a-InZnO (In:Zn = 1:3), O atom (bonded to 1 In and 3 Zn; 3.54 Å from the defect) at interstitial H (charge +1; as a hydroxyl; nearest metals Zn at 2.3 Å, In at 2.5 Å, In at 2.5 Å, In at 2.7 Å and In at 2.8 Å)
functional: r²SCAN
remark: such values missed their lab check; a learned potential made the glass
nuclear quadrupole coupling constant C_Q of ¹⁷O: -2.11 MHz
η$_Q$: 0.61